Formula, Symmetry, Functional, Result
Cs2AlVTe4, C2, r²SCAN+rVV10, atomic volume 40.0 Å3/atom
CdZn4O5, R3m, r2SCAN, lowest q = 0 optical phonon frequency ν_opt (minus sign if imaginary) 36.61 cm-1
SiP (silicon phosphide), P-3m1, rev-vdW-DF2, lowest q = 0 optical phonon frequency ν_opt (minus sign if imaginary) 106.5 cm-1; directionally averaged lattice thermal conductivity κ_L at 300 K 57.93 W/m·K; lattice contribution to the thermal conductivity normal to the c axis at 300 K 84.72 W/m·K; c-axis lattice thermal conductivity at 300 K 4.347 W/m·K; average κ_L at 300 K (isotopically pure) 59.28 W/m·K
CuInBi, P6_3mc, PET-OMAD-S (machine-learned potential), formation energy from the elements 0.09 eV/atom